First-principles data

dissociation of adsorbed SiH2CH3 into adsorbed SiHCH3 and H on Ru(0001) / optB88-vdW//rev-vdW-DF2 (remark: the same calculation in rev-vdW-DF2 missed its lab check; a bond is so stretched that an adsorbate may be little more than its pieces) / activation energy (E_a) relative to the adsorbed reactant state 0.15 eV
the reaction MoH2Cp2* → MoH2(cyclo[CCHCHCHCH])(Cp)* + H* on Mo(110) precovered with 4.6 NH per nm², 1.75 nm² cell / optB88-vdW//rev-vdW-DF2 (remark: the same calculation in rev-vdW-DF2 missed its lab check on clean surfaces' barriers) / activation energy (E_a) relative to the adsorbed reactant state 1.19 eV / transition-state energy relative to the gas-phase reactant -2.50 eV